HSE06 run on defect chalcopyrite zinc selenogallate, fluorine substitutional on selenium finished: transition level above valence band (+1/-1) = 1.85 eV, transition level below conduction band (+1/-1) = 0.66 eV
HSE06 run on HfO2 in Pca21, Ta on Hf's site next to Zr on Hf's site finished: transition level above valence band (+1/0) = 4.67 eV, transition level below conduction band (+1/0) = 1.42 eV, transition level above valence band (0/-1) = 5.15 eV, transition level below conduction band (0/-1) = 0.94 eV, transition level above valence band (-1/-3) = 5.27 eV, transition level below conduction band (-1/-3) = 0.82 eV
HSE06 run on GaN (gallium mononitride), zinc–vacancy complex (Zn(Ga)–Vac(Ga)) (remark: Zn_Ga–v_Ga(0) can rearrange into a lower defect; the host may rearrange around Zn_Ga–v_Ga(0); Zn_Ga–v_Ga can rearrange into a lower defect) finished: transition level above valence band (0/-1) = 1.46 eV, transition level below conduction band (0/-1) = 1.73 eV
r²SCAN+rVV10 with HSE06 band edges run on orthorhombic ordered W0.5Mo0.5S2 in #38, niobium substitutional on molybdenum finished: transition level above valence band (0/-1) = 0.10 eV, transition level below conduction band (0/-1) = 1.43 eV